Simulation summary

SiHI2/IrSi(011) (b < a < c setting, Si-terminated) with 8.3 I/nm² preadsorbed, slab cell with a surface area of 1.57 nm² by rev-vdW-DF2 (remark: the layer rearranges into a higher form than its reference, and a lower one may exist; an adsorbed state may be short-lived) → shortest Si(adsorbate)–Si(surface) bond length 2.54 angstrom, maximum I–Si bond distance in the adsorbate 2.55 angstrom, length of the Si–H bond in the adsorbed state 1.49 angstrom
interstitial hydrogen close to the interface of o-HfO2(100) with amorphous SiO2, orthorhombic HfO2, 4.0 Å from interface 2, O CN = 1 at q = +1, Hf CN = 3 at q = -1 by r²SCAN (remark: one site in one model; shallow levels aren't counted) → lowest-energy charge state with the Fermi level at the valence-band maximum of orthorhombic HfO2 1 e, thermodynamically stable charge state at E_F = E_CBM of orthorhombic HfO2 -1 e
antipolar orthorhombic (Pbca) HfO2 doped with 6.25 cat.% Sr, charge-compensated by oxygen vacancies on 3.12% of the O sites, coherent with the (111) plane of the polar phase at 0% biaxial strain, in its own most stable orientation, one SQS supercell (Hf30Sr2O62) by LDA (remark: not checked against measurements) → total energy relative to the ferroelectric orthorhombic (Pca2_1) film -24.6 meV per formula unit
baddeleyite-type HfO2, N incorporated on the O sublattice adjacent to N incorporated on the O sublattice, O sites: CN = 4 to Hf, d_avg = 2.20 Å, and CN = 4 to Hf, d_avg = 2.20 Å, M = 0 μB (q = 0), 1 μB (q = -1), metastable at q = 0 by HISS + one-dimensional multiphonon theory with HSE06 coupling (remark: one charge is never the lowest (negative U); a lower electronic state was found; the carrier changes its orbital on the way; the host also self-traps holes; other routes probably dominate; such values missed their lab check badly, and real capture can be far faster) → hole capture cross-section σ_p at 300 K via direct multiphonon emission, defect charge q = -1 before capture 3.6e-20 cm²
a free-standing (001) film of 10 cation layers cut from rutile (P42/mnm) GeO2, 2×2 cell, with 4 H2O taken up on each face per 78 Å² cell by PBEsol on r²SCAN+rVV10 geometries (remark: the same calculation in r2SCAN+rVV10 missed its lab check) → surface energy σ (mean of both faces, relative to the crystal and free H2O at 0 K) 0.46 J/m2, E_ads per H2O on the clean slab (negative if exothermic) -2.050 eV
rearranged form of bare monoclinic ZrO2(001), after replacing 11.2 O per nm² by S, 1.07 nm² slab cell by r²SCAN+rVV10 (remark: a rebuilt layer, which a real surface needn't reach) → n_bb,broken per simulation cell 6
dissociation of adsorbed CH3CCHC(CH3)O into CH3CCHCCH3* and O* on Al-terminated Ni2Al3(10-11) by rev-vdW-DF2 (remark: this method missed its lab check) → reaction barrier measured from the adsorbed reactant 0.37 eV
missing O atom near the interface of amorphous HfO2 with amorphous In2O3, z = 5.0 Å into a-In2O3 (z = 0 at interface 1), bonding neighbors: 4 In by r²SCAN (remark: one site in one model; shallow levels aren't counted; the defect moves or rebonds away from this site; a lower structure may be missing) → stable charge state across the a-In2O3 band gap 2 e
gaseous RhCp(vtms)(CO)⁻, doublet, anion of: carbonyl(cyclopentadienyl)(vinyltrimethylsilane)rhodium by ωB97X-D3(BJ) → shortest Rh–C bond length (central atom to ligand) 1.889 angstrom, largest Rh–C separation between centre and ligand 2.570 angstrom, ∠C–Rh–Cp 131 degrees, C-Rh-vtms angle 89 degrees, Cp-Rh-vtms angle 139 degrees
hexagonal La2O3 in P-3m1, Al on La's site next to Zr on La's site, charge +1, C1 but nearly Cs symmetry, atom: the defect's Al, with 4 O as neighbours by r²SCAN → largest eigenvalue of the on-site force-constant matrix (all other atoms held fixed) 28.4 eV/Å², middle eigenvalue of the on-site force-constant matrix with all other atoms held fixed 23.2 eV/Å², smallest eigenvalue of the on-site force-constant matrix with all other atoms held fixed 20.0 eV/Å²
H in place of one Ru atom 4.4 Å below the Ru(10-11) surface, H sits at the side of the vacancy, whose formation is included by rev-vdW-DF2 (remark: this method missed its lab check on pure metals) → replacement energy of Ru by H, with ½ H2(g) as the H source and solid Ru as the Ru reservoir 2.60 eV
Si-terminated HfSi(210) slab (bulk axes b < c < a) with adsorbed cyclic CH(SiI3)CHCHCHCH by rev-vdW-DF2 (remark: this method missed its lab check) → E_ads (negative if bound) -2.63 eV, energy of formation from HI(g), SiH4(g), CH4(g) and H2(g) 1.18 eV
the reaction Al(CH3)Cl2* → Al(CH3)Cl* + Cl* on Rh(100) by rev-vdW-DF2 (remark: this method missed its lab check) → reaction barrier measured from the adsorbed reactant 0.09 eV, transition-state energy relative to the gas-phase reactant -2.25 eV
layered hexagonal (held flat) AlN with Ca on 16.7% of the cation sites and Ti on 16.7% of the cation sites, clamped to the wurtzite phase's (0001) plane at +3% biaxial strain, one quasi-random Al32Ca8Ti8N48 cell by GGA-PBEsol (remark: not checked against measurements) → a 3.352 angstrom, lattice parameter c 4.396 angstrom
regular As-As bond near the Al2O3/As-terminated In0.5Ga0.5As(001) interface, 1.2 Å into the In0.5Ga0.5As from interface 1, the upper As-terminated (001) face of In0.5Ga0.5As against Al2O3, total charge 0, reaction: among the atoms of As-As + HCl, a step that breaks As-As and As-H and forms As-As and As-H by HSE (remark: one path at one site in one model; a more direct path may be much lower; not checked against measurements) → forward barrier height 1.68 eV, reverse activation energy 2.45 eV
adsorbed Al monomer on Ti(0001) stretched biaxially by 3% by transition-state theory on r²SCAN+rVV10 with PBEsol's prefactor (remark: not checked against measurements; only a scale, as the barrier is under 3 kT) → hop frequency per pathway in the easiest direction at 25 °C 1.4e+12 s⁻¹, hop frequency per pathway in the easiest direction at 100 °C 1.7e+12 s⁻¹, hop frequency per pathway in the easiest direction at 250 °C 2.3e+12 s⁻¹, hop frequency per pathway in the easiest direction at 400 °C 2.7e+12 s⁻¹
HfZrO4 (hafnium zirconium oxide) in Pc, No. 7, Al incorporated on the Hf sublattice adjacent to N incorporated on the O sublattice, polar orthorhombic phase, Hf and Zr in alternate (001) planes, charge +3, spin 1/2, on the O site with 2 Hf and 1 Zr at a mean 2.11 Å, about C1 symmetry, nucleus: O with 1 N at 1.32 Å, 1 Hf at 2.16 Å and 1 Zr at 2.54 Å, 1.32 Å from the atom with the most spin by HSE → isotropic hyperfine parameter a for ¹⁷O -23.8 MHz, axial component of the ¹⁷O hyperfine tensor, (A∥ − A_iso)/2 -41.1 MHz, quadrupolar coupling constant χ of oxygen-17 -11.6 MHz, asymmetry parameter η 0.32, atomic spin population (Voronoi partitioning) 0.225 electrons, s contribution to the site's PAW-sphere spin magnetisation 0.004 electrons
P-4m2 Si3Ge with 0.521% of the Si atoms replaced by P (1.9×10²⁰ cm⁻³), ordered alloy, supercell with periodic neutral dopants, site neighbouring 4 Si, lattice constants from r2SCAN for the undoped host, -42m site, no spin-orbit by r²SCAN (remark: not checked against measurements; another form is close in energy, and other methods may prefer it) → electron Fermi energy (E_F − E_c) from the unperturbed host band structure at the same carrier concentration 0.226 eV, D(E_F) for rigid bands of the pure host at matched electron density 2.1e+21 per eV per cm³
intermetallic NiAl in Pm-3m, No. 221, Cd diffusion via vacancies, Ni sublattice, paired with V_Ni, rich limits at the elemental references or the onset of spontaneous vacancy formation, other compounds not considered by RPBE on r²SCAN geometries (remark: the same calculation in r2SCAN missed its lab check; an upper bound; diffusion in real samples may be far faster) → Ni-rich activation energy for diffusion via equilibrium vacancies 3.33 eV, Al-rich activation energy for diffusion via equilibrium vacancies 2.28 eV
InAl3P4 in P-43m, Cu on Al's site, an ordered alloy by HSE (remark: this method missed its lab check on levels) → ZPL (e⁻ capture at q = -1) 1.13 eV, relaxation energy E_rel (electron capture, initial charge -1) 0.19 eV, mean phonon energy E_ph for capture of an electron by the -1 charge state 33 meV, HR factor S, lower limit (e⁻ capture, charge state -1) 5.7, classical nonradiative multiphonon (NMP) barrier for electron capture in charge state -1 1.16 eV, peak emission energy E_em for electron capture at charge -1 (if radiative) 0.94 eV
supported Sb5 cluster on the bare (10-10) facet of ZnO in the wurtzite (B4) structure, lowest-lying isomer found, unreacted with the support by rev-vdW-DF2 (remark: the same calculation in r2SCAN+rVV10 missed its lab check) → E_b/n relative to isolated adatoms (positive = attractive) 0.89 eV, binding energy of one atom to the rest of the adsorbed cluster, relative to an isolated adatom (positive if bound) 0.60 eV, E_b = (E_slab + n E_atom − E_cluster/slab)/n 2.81 eV, energy required to break up into separate 3- and 2-atom clusters on the surface 0.30 eV
a-In–Ga–Zn–O with cation ratio In:Ga:Zn = 2:1:2, O atom (bonded to 2 In and 1 Zn; to 3 In and 1 Zn without the defect; 3.62 Å from the defect) at an O vacancy (charge 0; the missing O was bonded to 2 In and 2 Ga; nearest metals In at 1.9 Å, Ga at 2.1 Å, Ga at 2.2 Å, In at 2.4 Å and Zn at 2.9 Å) by r²SCAN (remark: such values missed their lab check; a learned potential made the glass; it may ionize in a larger cell) → ¹⁷O quadrupolar coupling constant C_Q 5.07 MHz, electric field gradient asymmetry parameter 0.26
adsorbate-free Co(0001) surface, ordered monolayer of the phosphonic acid C18H39O3P (R-PO(OH)2 → RPO3H* + ½ H2, R = octadecyl), areal density 3.81 nm⁻², 1-molecule supercell by optB88-vdW on rev-vdW-DF2 geometries (remark: not checked against measurements; noisy by about 0.05 eV) → work function of the surface without the monolayer 5.23 eV
a-In–Ga–Zn–O with cation ratio In:Ga:Zn = 1:1:4, O atom (bonded to 2 In and 2 Zn; 3.54 Å from the defect) at an O vacancy (charge 0; the missing O was bonded to 1 In and 3 Zn; nearest metals Zn at 1.5 Å, Zn at 1.6 Å, Zn at 1.6 Å, In at 2.4 Å and Zn at 3.6 Å) by LAK on r²SCAN geometries (remark: such values missed their lab check; a learned potential made the glass; the sign means little, as η is near 1) → ¹⁷O quadrupolar coupling constant C_Q -2.64 MHz